Formula, Symmetry, Functional, Magnetization M [Bohr magnetons per atom]
Co3 Cu1 Ni3, No. 51, r²SCAN, 1.1
In1 Ir1 O5 Ti1, No. 9, r²SCAN+U, 0.0